{"formula": "single B adatom on one-layer MoS₂", "xc": "r2SCAN+rVV10", "remark": "the adatom is metastable, as it's lower once it enters or rearranges the surface", "shortest distance to an S atom at the most stable adsorption site [Å]": 1.82, "height above the topmost atom of the clean surface at the most stable adsorption site [Å]": 0.27, "Bader charge at the most stable site [e]": 1.22, "absolute Hirshfeld spin moment of the adatom at its most stable site [Bohr magnetons]": 0.03}